| Formula | System | Method | Remark | Result |
|---|---|---|---|---|
| freestanding (101)-oriented HfO2 thin film 7 cation layers thick, cut from the ferroelectric orthorhombic Pca2_1 phase | polar c axis, bare surfaces | r2SCAN+rVV10 | not checked against measurements; it may have no barrier to the lower form; only metastable | mean bond length of O bound to 2 cations (at the polarization's negative face) 1.98 Å; mean Bader charge of O bound to 2 cations (at the polarization's negative face) -1.24 e; mean bond length of O bound to 3 cations (at the polarization's negative face) 2.12 Å; mean Bader charge of O bound to 3 cations (at the polarization's negative face) -1.31 e |
| a free-standing (110) film of 3 cation layers cut from polar orthorhombic (Pca21) Hf0.5Zr0.5O2 | polar axis c, Hf and Zr in alternate planes, bare | r2SCAN+rVV10 | not checked against measurements; it may have no barrier to the lower form; only metastable | mean bond length of O bound to 2 cations (at the face with the higher vacuum level) 2.01 Å; mean Bader charge of O bound to 2 cations (at the face with the higher vacuum level) -1.27 e; mean bond length of O bound to 3 cations (at the face with the higher vacuum level) 2.18 Å; mean Bader charge of O bound to 3 cations (at the face with the higher vacuum level) -1.33 e |
| freestanding (001)-oriented ZrO2 thin film 4 cation layers thick, cut from the ferroelectric orthorhombic Pca2_1 phase | polar along c, added OH⁻/H⁺ ion pairs at 1 per 27 Å² cell, anion on the positive face and cation on the negative | r2SCAN+rVV10 | not checked against measurements | mean bond length of O bound to 2 cations (at the polarization's negative face) 2.01 Å; mean Bader charge of O bound to 2 cations (at the polarization's negative face) -1.24 e; mean bond length of O bound to 3 cations (at the polarization's negative face) 2.17 Å; mean Bader charge of O bound to 3 cations (at the polarization's negative face) -1.35 e; mean bond length of OH bound to 2 cations (at the polarization's negative face) 2.19 Å; mean Bader charge of OH bound to 2 cations (at the polarization's negative face) -0.68 e |